| formula | space group | system | method | remark | result |
|---|---|---|---|---|---|
| Zr2Cd3 | R-3m | (0001) surface, slab: large | RPBE | relaxed again to a volume 10% larger than its try's | adsorption energy of OH by RPBE -0.01 eV |
| AgInV2O7(101) | C2, no. 5 | slab: large | RPBE | - | adsorption energy of OH by RPBE 1.08 eV |
| Pd19Tl5 | Pmm2, no. 25 | - | RPBE | +0.70 eV on another face | adsorption energy of OH by RPBE 0.48 eV |
| Ni4SnSb12(110) | Im-3, no. 204 | - | RPBE | - | adsorption energy of OH by RPBE 0.31 eV; adsorption energy of OOH by RPBE 3.73 eV; adsorption energy of OH less that of OOH by RPBE -3.43 eV |
| Pd5Se2 | C2/c, no. 15 | - | RPBE | +0.80 eV on another face | adsorption energy of OH by RPBE 1.31 eV |
| CsRbAg2PdTe3(001) | P2_1/m, no. 11 | slab: large | RPBE | relaxed again to a c axis 9% longer than its try's | adsorption energy of OH by RPBE 0.82 eV; adsorption energy of H2O by RPBE -0.37 eV; adsorption energy of OH less that of H2O by RPBE 1.20 eV |
| LaMg2Ru(010) | Cmcm, no. 63 | - | RPBE | - | adsorption energy of OH by RPBE -1.64 eV; adsorption energy of Cl by RPBE -2.37 eV; adsorption energy of Cl less that of OH by RPBE -0.73 eV |
| Cu4Mg4NiO9(80-1) | C2/m, no. 12 | slab: large | RPBE | relaxed again to a volume 9% larger than its try's | adsorption energy of OH by RPBE 0.96 eV |